{"compound": "BiIn2Sb", "space_group": "P-4m2", "method": "r²SCAN", "mixing enthalpy with respect to F-43m InSb and F-43m InBi [meV/atom]": 4.887}
{"compound": "BiIn4Sb3", "space_group": "P-43m", "method": "GAM", "mixing enthalpy with respect to F-43m InSb and F-43m InBi [meV/atom]": 6.413}